YSc6Mg [P-6m2] by r2SCAN meta-GGA -> ħω_p 2.01 eV, Fermi-surface rms average of v_F 2.17 ×10⁵ m/s, electrical resistivity times electron MFP 29.3 ×10⁻¹⁶ Ω m², plasma frequency along the direction where it is lowest 1.59 eV, ω_p,max 2.66 eV, ρλ product along the best axis 18.0 ×10⁻¹⁶ Ω m²
KAg2Cl3 [Cmcm] by r²SCAN+SOC -> r2SCAN+SOC band gap 2.31 eV
Ni3PtSi4 [Pmm2] by r2SCAN meta-GGA -> nearest-neighbour Ni–Si distance 2.33 Å, nearest-neighbour Pt–Si distance 2.37 Å
CsBe2VCl8 [R-3] by r²SCAN+U+rVV10 -> atomic volume 23 Å^3/atom
SrY3S4 [Cmmm] by r2SCAN meta-GGA -> atomic volume 22 Å^3/atom
V2Fe3Pt4 [C2/m] by r2SCAN meta-GGA -> elastic shear modulus 96.9 GPa, modulus of elasticity 251 GPa, Poisson's ratio ν 0.29, ρ_calc 13.9 g/cm³, bulk modulus B 203 GPa, universal anisotropy 0.95
SrCeAg2F8 [Pmmm] by r2SCAN meta-GGA -> electron DOS effective mass 21 m_0, conduction-band effective DOS at room temperature 2.4e+21 cm^-3, energy distance from the lowest conduction band to the next 0.05 eV, effective mass of holes 14 m_0, m_h* (DOS) 18 m_0, valence band effective density of states N_v at room temperature 1.9e+21 cm^-3
Zr8O3N2 [C2/m] by r2SCAN meta-GGA -> stiffness coefficient c44 98.3 GPa, stiffness coefficient c55 104 GPa, stiffness coefficient c66 113 GPa, stiffness coefficient c15 -3.7 GPa, stiffness coefficient c25 -18.7 GPa, stiffness coefficient c35 13.9 GPa
CaCoF4 [I41/a] by r²SCAN+U -> atomic volume 13 Å^3/atom
MgNiIr2 [Cm] by r2SCAN meta-GGA -> colour parameter L* 83, CIELAB a* 1, CIE b* 5, CIE 1976 a,b chroma 5
Y12Co6Pd [Im-3] by r2SCAN meta-GGA -> number of electrons outside the atoms per formula unit 1.50
Zr5NbRh4 [P4/mmm] by r2SCAN meta-GGA -> B_0 162 GPa